Simulation summary

- As1 In1 Pd2 (100) surface (Pmn2_1), d_slab = 7.1 Å: DFT (r2SCAN) work function 4.61 eV
- Co1 Si1 Ti1 (010) surface (Pnma), d_slab = 7.3 Å: DFT-PBEsol work function 4.58 eV